DFT results

crystal  symmetry  system  theory  remark  result
Cr₂Pd₂C  R3̄m, #166  -  r2SCAN meta-GGA  -  DOS near EF (about ±0.2 eV) 1.067 states/eV per atom
CdZnS₂  I4̄m2, #119  Se dopant on a S site (Se(S)) (next to 2 Cd and 2 Zn), 1 in 16  PET-OMat-S+D3(BJ) (machine-learned potential)  -  ΔE_sub 0.39 eV
Ti₈C₅  R3̄m, #166  Mn dopant on a Ti site (Mn(Ti)) (3-fold site), 1 in 16  HSE06 hybrid DFT  doubtful: it includes the strain energy of another functional's geometry  ΔE_sub 1.66 eV
Ag₇AuAlGeSb  Cm, #8  -  DFT-LDA  doubtful: it includes the strain energy of another functional's geometry  E_form 0.02 eV/atom
Sc₂N(112̄0) surface  P6₃mc, #186  8.0 Å film  r2SCAN meta-GGA  doubtful: the cells may differ in a second way, such as a distortion that only some of them made, so their differences needn't come from the stated change  surface energy γ 1.73 J/m2
Pt₃Cu₂Al₁₀  I4/mmm, #139  neutral Al vacancy (V(Al)) (next to 6 Al, 2 Cu and 2 Pt), 30-atom cell, from the pure elements  HSE06 hybrid DFT  doubtful: it includes the strain energy of another functional's geometry  formation energy 2.36 eV
Mn3GeC  I4/mcm  -  MACE-MPA-0 (machine-learned potential)  -  E_form -0.17 eV/atom
Fe3Ge  Fm-3m  (110) surface, 8.0 Å film  r2SCAN meta-GGA  -  surface energy γ 1.70 J/m2
Ag₈Sn₃(100) surface  C2/m, #12  9.1 Å film  HSE06 hybrid DFT  -  calculated band gap 0.00 eV
Co₄NiCu₂(112̄0) surface  R3m, #160  3.7 Å film  r2SCAN meta-GGA  -  net magnetization 1.24 Bohr magnetons per atom
TiSnSSe₃  Cm, #8  2D slab, 1 layer  rVV10  -  calculated band gap 0.00 eV
Sb₂Se₂Te  R3m, #160  As dopant on a Sb site (As(Sb)) (next to 3 Se and 3 Te), 1 in 14  r²SCAN+D3(BJ)  -  ΔE_sub 0.38 eV